Calculated properties

According to DFT-r2SCAN, Nb migration by the vacancy mechanism in RuTi (Pm-3m) (on Ti's site, paired with a vacancy of Ti) has a Bader charge on Nb in the most stable configuration of 1.18 e, a local magnetic moment on Nb in the most stable configuration of 0 μB, a defect relaxation volume in the ground state of -3.6 Å3, a shortest Nb–Ru interatomic distance in the most stable configuration of 2.62 Å and a shortest Nb–Ti interatomic distance in the most stable configuration of 3.08 Å.
According to r2SCAN on r2SCAN+rVV10 geometries, a Nb atom (bonded to 5 Cl, and to 3 Ir of the surface) of intact adsorbed NbCl5 on adsorbate-free Ir(111) (coverage 0.98 per nm²) has a ground-state QTAIM charge of Nb of 2.00 e, a Bader charge of Nb with the core hole (hole charge included) of 1.58 e and a screening electrons gained by the adsorbate with the core hole (Bader count, which overstates charge transfer) of 1.20.